Simulation summary

ωB97M-V/SMD//B3LYP-D4 predicts that the aqueous cleavage of the Si-O bond of Si(CH3)2F-OSiH3 (a cluster model of a low-k organosilicate) by water (3 further explicit waters, in pure water, associative path) (remark: this method missed its lab check) has a Gibbs energy of the first intermediate relative to the separated reactants (adduct, 25 °C) of 91.2 kJ/mol and a Gibbs energy of the second intermediate relative to the separated reactants (adduct, 25 °C) of 94.8 kJ/mol.